First-principles data

formula & symmetry & method & spin magnetisation [T] \\
\hline
Sc$_3$Fe$_7$Cu$_2$ & R$\bar{3}$m & r2SCAN+SOC & 1.00 \\
Y$_3$MnGa$_{12}$ & P4/mmm & r2SCAN+SOC & 0.15 \\